DFT results

At the r2SCAN+U level, Ba<sub>3</sub>AcMn<sub>2</sub>O<sub>8</sub> (Amm2, #38) shows a magnetisation μ<sub>0M</sub> of 0.39 T and a degree of spin polarisation at the Fermi energy of 100 %.
At the r²SCAN level, Sr3AlSbO7 (I4mm) shows a ⟨V<sub>Bader</sub>⟩(Sr) of 16.2 Å³, a ⟨V<sub>Bader</sub>⟩(Al) of 3.5 Å³, a ⟨V<sub>Bader</sub>⟩(Sb) of 8.2 Å³ and a ⟨V<sub>Bader</sub>⟩(O) of 13.9 Å³.